First-principles data

Q: What does r²SCAN+U give for monoclinic Tl2Co3ScF12 [C2/m, No. 12]?
A: The atomic volume is 16.1 Å^3/atom.

Q: What does r²SCAN give for Li2BeGeSe4 [I-4]?
A: The main component V_zz of the EFG tensor at Be is 0.044 ×10²¹ V/m², the asymmetry parameter of the electric field gradient at Be is 0.00, the Be quadrupolar coupling constant C_Q (absolute value) is 0.057 MHz, the highest zero-field quadrupole resonance frequency of the Be nuclei is 0.028 MHz, the main component V_zz of the EFG tensor at Ge is 0.17 ×10²¹ V/m² and the asymmetry parameter of the electric field gradient at Ge is 0.00.

Q: What does r²SCAN give for monoclinic Ag2AuZn7 [Cm, No. 8]?
A: The computed band gap is 0.00 eV.

Task: estimate the r²SCAN result for rhombohedral LaZnPO [R-3m, No. 166].
Answer: B_0 98 GPa

Q: What does r²SCAN give for orthorhombic BaNb8O14 [Pbam, No. 55]?
A: The elastic constant C11 is 252 GPa, the elastic constant C12 is 136 GPa, the elastic constant C13 is 117 GPa, the elastic constant C22 is 357 GPa, the elastic constant C23 is 132 GPa and the elastic constant C33 is 378 GPa.

Q: What does r²SCAN give for rhombohedral Ca3Cd3PdO8 [R-3m, No. 166]?
A: The nearest-neighbour bond length d(Pd–O) is 2.04 Å, the nearest-neighbour bond length d(Ca–O) is 2.33 Å and the nearest-neighbour bond length d(Cd–O) is 2.35 Å.

Q: What does r²SCAN+rVV10 give for Cs2ThBr4F2 [C2/m]?
A: The average electron effective mass is 2.60 mₑ.

Task: estimate the r²SCAN + SOC result for Na2CoO3 [C2/m].
Answer: orbital moment of Co with magnetisation in the [1 0 −0.53] direction -0.004 Bohr magnetons and orbital magnetic moment of cobalt with spins along the b axis 0.042 Bohr magnetons

Task: estimate the r²SCAN result for CoPd7 [Fm-3m].
Answer: number of electrons in occupied 3d states per Co atom 7.5, Co 3d-band center vs. E_F (occupied states) -2.81 eV, number of electrons in occupied 4d states per Pd atom 9.3 and Pd 4d-band center vs. E_F (occupied states) -2.73 eV

Q: What does r²SCAN give for rhombohedral Gd3Pt4 [R-3, No. 148]?
A: The N_5d(E_F) of Gd in states/(eV·Gd atom) is 0.43, the N_4f(E_F) of Gd in states/(eV·Gd atom) is 0.017 and the N_5d(E_F) of Pt in states/(eV·Pt atom) is 0.10.

Q: What does r²SCAN give for RuP [Pnma]?
A: The largest spin magnetic moment in an atom-centered sphere is 0.25 Bohr magnetons and the energy by which the best altermagnetic configuration is favored over the best non-altermagnetic one is -8.4 meV per magnetic atom.

Task: estimate the r²SCAN result for SrNi3 [R-3m].
Answer: lightness (L*) 77, a* value 3, CIELAB b* -1 and colour coordinate C* (CIELAB) 3

Q: What does r²SCAN give for Ba3Si2N4 [Imma]?
A: The ΔH_f is -1.14 eV per atom.

Q: What does r²SCAN give for trigonal SrCaCdF6 [P-31c, No. 163]?
A: The nearest-neighbour bond length d(Cd–F) is 2.24 Å, the nearest-neighbour bond length d(Ca–F) is 2.25 Å and the nearest-neighbour bond length d(Sr–F) is 2.44 Å.

Task: estimate the r²SCAN+rVV10 result for trigonal Sn2Sb2Te5 [P-3m1, No. 164].
Answer: Bader partial charge averaged over Sn sites 0.61 e, Bader partial charge averaged over Sb sites 0.53 e and Bader partial charge averaged over Te sites -0.46 e

Q: What does r²SCAN give for Ca7Pd3 [P63mc]?
A: The lightness (L*) is 84, the a* value is -2, the CIELAB b* is 17 and the colour coordinate C* (CIELAB) is 17.